First-principles data

formula	symmetry	system	method	remark	result
InGaZnO4	P2/m	pair made of a substitutional W impurity at the In site and an O interstitial, ordered-cation model, ground-state structure for each q	r2SCAN meta-GGA	not checked against measurements	lowest principal value of the defect elastic dipole, q = +3, Fermi energy at the valence-band maximum (expansion positive) 0.9 eV; middle of the three eigenvalues of the elastic dipole P, charge state q = +3, Fermi level pinned at the VBM, P > 0 for expansion 12.6 eV; largest principal value of the elastic dipole tensor in charge state +3 with the Fermi level at the VBM (positive for lattice expansion) 29.2 eV
α-cristobalite SiO2(101) with 4.9 single silanols per nm²	-	etch step (*O)3Si(CH3) + HF(g) → (*O)2SiF(CH3) + *OH (HF breaking the Si-O back bond), 1.63 nm² cell	RPBE//r2SCAN+rVV10	r2SCAN+rVV10 missed its lab check on barriers	forward barrier from the adsorbed state 1.66 eV; energy of the transition state with respect to the infinitely separated reactants 1.34 eV; reverse activation barrier 0.14 eV